When a Ta atom occupying a Ca lattice site in CaPtGe (P213, no. 198) (sublattice concentration 1/8) is calculated with DFT (PBEsol), the ⟨d⟩ from the doped site to its 20 NNs is 3.528 angstrom and the change in average atomic volume is -8.179 %.